DFT results

Task: estimate the rMS-RPBEl result for Ti3Co4Pt (R-3m).
Answer: volume 13 Å³ per atom